Simulation summary

TASK on r2SCAN+rVV10 geometries gives a ferroelectric Pca2_1 Hf$_{0.5}$Zr$_{0.5}$O$_2$(001) film sandwiched between Mo(110) electrodes under short-circuit conditions (8 cation planes thick, ordered alloy, bcc Mo strained to fit the film, abrupt single-domain model, polarization counted from cubic fluorite, with Ti in place of the metal of the electrode's first plane at its top interface, polarized away from the top interface) (remark: not checked against measurements) an out-of-plane electric field E$_{film}$ (negative if opposed to the polarization P) of 3.7 MV/cm.